1. CuAu3S2 (space group R-3m): r²SCAN O2 mass uptake (step 1) 8.9 %
2. ordered KHg0.5Cd0.5P (space group Ibam): r2SCAN+rVV10 O2 mass uptake (step 1) 1.1 %
3. RbGa3S5 (space group I212121): r²SCAN O2 mass uptake (step 1) 22.9 %
4. PtAuSe3 (space group P2/m): r2SCAN+rVV10 O2 mass uptake (step 1) 5.1 %
5. KAs2Te (space group C2/m): r2SCAN+rVV10 O2 mass uptake (step 1) 3.4 %
6. DyPt2Al (space group P6_3/mmc): r²SCAN O2 mass uptake (step 1) 0.9 %
7. Tl2SnS3 (space group C2/m): r2SCAN+rVV10 O2 mass uptake (step 1) 15.4 %
8. CuTaS3 (space group Pnma): r2SCAN+rVV10 O2 mass uptake (step 1) 11.7 %
9. KInSn2S6 (space group C2/m): r2SCAN+rVV10 O2 mass uptake (step 1) 5.5 %
10. TcP3 (space group P21/m): r²SCAN O2 mass uptake (step 1) 79.6 %
11. Cu10Te4S13 (space group I-42m): r²SCAN O2 mass uptake (step 1) 14.3 %
12. As2PoTe2 (space group C2/m): r2SCAN+rVV10 O2 mass uptake (step 1) 7.8 %
13. Tl2CdSe4 (space group I-4): r2SCAN+rVV10 O2 mass uptake (step 1) 5.7 %
14. HgPtSe3 (space group R-3): r2SCAN+rVV10 O2 mass uptake (step 1) 3.6 %